Formula, Symmetry, Case, Theory, Remark, Result
rhombohedral KLaS2 (potassium lanthanum sulfide), "R-3m, rhombohedral", self-localized hole, r2SCAN+rVV10, -, trapping energy 0.17 eV; level above valence band 0.64 eV; distortion energy 0.47 eV; hopping barrier 0.05 eV
orthorhombic InS (indium monosulfide), "Pnnm, orthorhombic", excess electron self-trapped as a small polaron, DFT-r2SCAN, no self-trapped carrier was found, trapping energy 0.00 eV
monoclinic ordered HgGeAs0.5P1.5, "C2, monoclinic", self-localized hole, DFT-r2SCAN, no self-trapped carrier was found, trapping energy 0.00 eV
triclinic Ti7LiCs3O16, "P1, triclinic", excess electron self-trapped as a small polaron, DFT-r2SCAN, -, trapping energy 0.56 eV; level below conduction band 1.49 eV; distortion energy 0.93 eV
monoclinic Zn4P6S18, "C2/m, monoclinic", excess electron self-trapped as a small polaron, r2SCAN+rVV10, -, trapping energy 0.34 eV; level below conduction band 1.35 eV; distortion energy 1.01 eV
orthorhombic CaAlO4B, "Ccc2, orthorhombic", excess electron self-trapped as a small polaron, DFT-r2SCAN, no self-trapped carrier was found, trapping energy 0.00 eV
beta-germanium nitride, -, self-localized hole, DFT-r2SCAN, -, trapping energy 0.29 eV; level above valence band 0.90 eV; distortion energy 0.61 eV
tetragonal CaWO4 (calcium tungstate), "I4_1/a, tetragonal", self-localized hole, DFT-r2SCAN, -, trapping energy 0.46 eV; level above valence band 1.58 eV; distortion energy 1.12 eV